First-principles data

Task: estimate the GFN1-xTB (tight binding) result for bismuth monotelluride in P6_3/mmc, hexagonal.
Answer: total energy with respect to the NaCl-type structure 310.3 meV/atom

Q: What does RPA@r2SCAN give for scandium antimonide in P6_3/mmc, hexagonal (initial structure: NiAs type)?
A: The total energy with respect to the NaCl-type structure is -19.54 meV/atom.

Q: What does PET-MAD-S 1.6 (machine-learned potential) give for titanium monocarbide in P-6m2, hexagonal?
A: The total energy with respect to the NaCl-type structure is 710.2 meV/atom.

Q: What does GGA-PBEsol give for neptunium nitride in P6_3/mmc, hexagonal?
A: The total energy with respect to the NaCl-type structure is 312.7 meV/atom, the ν_VRH is 0.331, the polycrystalline longitudinal sound velocity is 4.006 km s⁻¹, the vt (polycrystal) is 2.015 km s⁻¹ and the θD from the mean sound velocity is 279.1 K.

Q: What does rSCAN give for zinc-blende SrO in F-43m (remark: doubtful: it includes the strain energy of another functional's geometry)?
A: The total energy with respect to the NaCl-type structure is 212.1 meV/atom.

Task: estimate the PET-OMat-S (machine-learned potential) result for yttrium monosulfide in F-43m, cubic.
Answer: total energy with respect to the NaCl-type structure 434.0 meV/atom